First-principles data

Compound & Symmetry & Case & Functional & Remark & log₁₀(N_vac/N_host) for a trapped F fraction of 0.5 at T = 100 °C & log₁₀(N_vac/N_host) for a trapped F fraction of 0.5 at T = 400 °C & log₁₀(N_vac/N_host) for a trapped F fraction of 0.5 at T = 800 °C \\
\hline
W2C & #162 & V_C–F complex, lowest-energy C site & r2SCAN+rVV10 on rescaled r2SCAN geometries & not checked against measurements; includes the vacancy's move to another kind of site & -1.1 & -0.7 & -0.5 \\
AlTi2C & #194 & V_Ti–F complex & RPBE on rescaled r2SCAN geometries & not checked against measurements; the lone vacancy reconstructs, with one Al atom moved from its own site to a site of Ti & -24.0 & -13.3 & -8.4 \\
TiC & #225 & V_Ti–F complex & PBEsol on rescaled r2SCAN geometries & not checked against measurements; the lone vacancy reconstructs, with host C displaced off the lattice sites & -47.1 & -26.0 & -16.2 \\
WSi2 & I4/mmm & F trapped at a vacancy of Si & RPBE on rescaled r2SCAN geometries & not checked against measurements & -55.9 & -31.0 & -19.4 \\
VN & P-6m2 & F trapped at a vacancy of V & r2SCAN+rVV10 on rescaled r2SCAN geometries & not checked against measurements & -33.7 & -19.1 & -12.4 \\